DFT results

crystal; case; functional; remark; result
surface dissociation step CH3CH2CH2* + * → CH3CHCH2* + H* on Al/Ir-terminated IrAl(110); -; rev-vdW-DF2; not checked against measurements; energy of reaction with all species adsorbed separately -0.60 eV
B at the Mo(110)/Ru(0001) coincidence interface; area per solute 1.05 nm², surface cell ratio 15:16, relative rotation 24.7°, residual Ru strain 3% / 0.9%; r2SCAN meta-GGA; "this method missed its lab check; an idealized interface, with no sites tried inside the Ru"; "Rice-Wang change in cleavage work per impurity atom (negative when embrittling), impurity left on the Ru side of the cleaved interface -0.11 eV; change in work of separation per unit area (solute on the Ru fracture surface) -0.02 J m-2"